Simulation summary

Formula  Case  Theory  Remark  Thermodynamically stable charge state with EF at the valence band maximum of amorphous Al2O3 [e]  Equilibrium charge state at EF = EC in a-Al2O3 [e]
O vacancy near the amorphous Al2O3/amorphous SiO2 interface  2.6 Å from interface 1 in a-Al2O3, coordinated by 3 Al  HISS  one site in one model; shallow levels aren't counted; a nearby site is lower; a lower state of another sort isn't counted; a lower structure may be missing  2  -2